Simulation summary

| Compound | Case | Functional | Remark | Result |
|---|---|---|---|---|
| a bilayer of GaSe-type Ga2SSe (S-Ga-Ga-Se from the bottom) in AbbA CaaC stacking | sites lettered from the bottom, anions in capitals | HSE06-D3(BJ) on r2SCAN+rVV10 geometries | not checked against measurements; sensitive to the layer spacing, which this method didn't relax | ΔE_stack w.r.t. AbbA BccB 3.05 meV per unit cell |
| bilayer of GaSe-type In2SSe (Se-In-In-S from the bottom) on GaSe-type In2SSe (S-In-In-Se from the bottom) in AbbA AbbA stacking | stacking sequence read from the bottom up, capital letters denote anions | r2SCAN+rVV10 | not checked against measurements | ΔE_stack w.r.t. AbbA BccB 78.73 meV per unit cell; d_int (distance between the layers' facing atomic planes) 3.861 Å |
| a bilayer of GaSe-type Ga2SSe (S-Ga-Ga-Se from the bottom) on GaSe midway between AbbA BccB and AbbA CaaC stacking | sites lettered from the bottom, anions in capitals, strained to a common lattice | optB86b-vdW | not checked against measurements; sensitive to the choice of valence shells | ΔE_stack w.r.t. AbbA BccB 16.21 meV per unit cell; d_int (distance between the layers' facing atomic planes) 3.279 Å |
| parallel bilayer of GaSe-type AlSe with its upper layer shifted 5/12 of the cell's long diagonal from AbbA AbbA stacking | sites lettered from the bottom, anions in capitals, AbbA BccB is at 1/3 | r2SCAN+rVV10 | not checked against measurements | ΔE_stack w.r.t. AbbA BccB 6.97 meV per unit cell; d_int (distance between the layers' facing atomic planes) 3.420 Å; electrostatic potential of the top vacuum region relative to the bottom one 1.6 mV |